Simulation summary

coincidence interface of Cu(111) with β-Si3N4(0001), matched at 9:1 surface cells, rotated by 0°, Si3N4 strained by -0.3% and -0.3% by DFT (r2SCAN) (remark: an idealized interface) => d_min(Cu-N) across the interface 2.00 Å, d_min(Cu-Si) across the interface 2.43 Å